DFT results

crystal & space group & method & remark & result \\
\hline
LuWO4Cl & P-1 & r2SCAN & - & formation energy per atom -2.8 eV per atom \\
HfSiS & P4/nmm & r2SCAN & may be too low, without LO-TO splitting & highest phonon frequency ω_max 417 cm⁻¹ \\